Simulation summary

Within r2SCAN+rVV10, Cu adatom on Cu(100), 1.5% biaxial tension is found to have a nearest-neighbour distance to Cu at the preferred adsorption site of 2.37 Å, an adatom height at the lowest-energy site, relative to the outermost atom of the clean surface of 1.51 Å, a QTAIM (Bader) charge at the minimum-energy site of -0.03 e and a Hirshfeld spin moment (absolute value) of the adsorbed atom at its global-minimum adsorption site of 0.00 μ_B.